With r²SCAN+rVV10, we obtain for P42/mnm RuO2(101) on Cmc21 BaMgF4(010) a shortest distance across of 2.27 Å and an interface dipole of 0.30 eV.